{"formula": "Sc3C2", "sg": "R-3m", "xc": "MACE-MPA-0 (machine-learned potential)", "shear modulus (Hill average) [GPa]": 19.11, "Young's modulus (Hill average) [GPa]": 52.28, "elastic constant C11 [GPa]": 176.7, "elastic constant C12 [GPa]": 51.90, "elastic constant C13 [GPa]": 31.14, "elastic constant C33 [GPa]": 73.94}
{"formula": "Sc2TaNbO8", "sg": "Pnc2", "xc": "DFT (r2SCAN)", "lattice constant a [Å]": 5.028, "lattice constant b [Å]": 4.534, "lattice constant c [Å]": 12.20, "density [g/cm³]": 5.875, "mean distance to the nearest neighbour [Å]": 1.967, "shortest distance from Nb to its first shell of neighbours [Å]": 1.891}
{"formula": "LaTiSbO6", "sg": "P312", "xc": "SevenNet-l3i5 (machine-learned potential)", "energy of formation [eV per atom]": -2.62}
{"formula": "La5Ga3", "sg": "P63/mcm", "xc": "DFT-LDA", "density of states within about 0.4 eV of the Fermi level [states/eV per atom]": 1.262}
{"formula": "ScPb2TaO6", "sg": "P4/mbm", "case": "-3% uniaxial strain parallel to [100]", "xc": "hybrid DFT (HSE06)", "theoretical smallest direct gap [eV]": 2.878, "energy relative to the unstrained cell [meV/atom]": 9.159, "uniaxial stress, positive in tension [GPa]": -7.132}
{"formula": "Cs2MgSnSe4", "sg": "I-42m", "case": "on the lattice of Cs2MgSnTe4", "xc": "hybrid DFT (HSE06)", "theoretical smallest direct gap [eV]": 2.571}
{"formula": "Nb3TeI7", "sg": "P3m1", "case": "-0.8% uniaxial strain parallel to [11-20]", "xc": "r2SCAN+D3(BJ)", "mean transverse strain [%]": 0.171}
{"formula": "NaBaHgBi", "sg": "F-43m", "xc": "DFT (PBEsol)", "remark": "doubtful", "static permittivity": 39.2}